## Mo(111) with adsorbed Si2H6
r2SCAN+rVV10//rev-vdW-DF2 results
remark: the same calculation in rev-vdW-DF2 missed its lab check on binding energies; some starts fell apart, so it may be short-lived
ΔG of adsorption at 200 °C and a pressure of 10 Pa, harmonic adsorbate model: -1.10 eV
ΔG of adsorption at 300 °C and a pressure of 10 Pa, harmonic adsorbate model: -0.84 eV
ΔG of adsorption at 400 °C and a pressure of 10 Pa, harmonic adsorbate model: -0.58 eV

## Ruddlesden-Popper phase Ba3Sn2O7, zero-stress I4/mmm geometry, axes as in the high-symmetry RP parent cell, a ≤ b
r2SCAN+rVV10 results
remark: not checked against measurements
average M–X–M angle between connected octahedra: 179.0 °

## alpha-Al2O3 in R-3c, vacancy of O next to interstitial H, charge -1, C1 symmetry, atom: the defect's H, with 2 Al as neighbours
r²SCAN results
∠(Al–H–Al): 125 °

## regular Si-O bond near the interface of SiO2 on Si0.75Ge0.25(001) strained to Si, 0.8 Å into the amorphous SiO2 from interface 1, total charge 0, reaction: Si-O + H2 → Si-H + H-O
HSE results
remark: one path at one site in one model; not checked against measurements
initial-state energy relative to the isolated neutral site and gas-phase H2: 0.03 eV
ETS relative to neutral site + H2(g): 3.02 eV
energy of the final state with respect to the neutral site plus free H2: 2.31 eV